Ir (space group R-3m); r²SCAN; length of lattice vector a 2.720 Å; length of lattice vector c 20.00 Å; mass density 22.41 g/cm3; mean NN distance 2.707 Å; shortest interatomic distance 2.707 Å [lab value: Ir (fcc, Fm-3m): density = 22.4 g/cm³ (293 K)]
(010) orthorhombic GaAlAsSb surface (space group Pmc2_1, No. 26), film thickness 7.2 Å; PBEsol; surface energy per unit area 0.49 J/m²
(11-20) trigonal Lu2O2Se surface (space group P-3m1, No. 164), film thickness 7.4 Å; HSE12; valence band maximum below the vacuum level 5.16 eV
CaZn (space group Cmcm), neutral C interstitial, 24-atom cell; PBEsol; density of states within about 0.4 eV of the Fermi energy 0.702 states/eV per atom